gallium(III) nitride, germanium–lithium complex (Ge_Ga–Li_Ga), charge +1, spin 1, about C1 symmetry, nucleus: Ga with 4 N at 1.92 to 1.96 Å, 1.94 Å from the atom with the most spin by PBEsol on HSE06 geometries -> ⁶⁹Ga quadrupole coupling constant -12.4 MHz, net unpaired spin inside the atomic Voronoi polyhedron -0.001 electrons